First-principles data

Within r²SCAN, GdVOSe2 [C2/m] is found to have a theoretical band gap of 0.0 eV.

SrLa2BeO5 [Pna21] was studied in r²SCAN, where its theoretical band gap equals 4.5 eV.

PaHTe2 [R3m] was studied in HSE06, where its theoretical band gap equals 1.5 eV.

Within HSE06, Eu2(CN2)Br2 [C2/m] is found to have a theoretical band gap of 3.1 eV.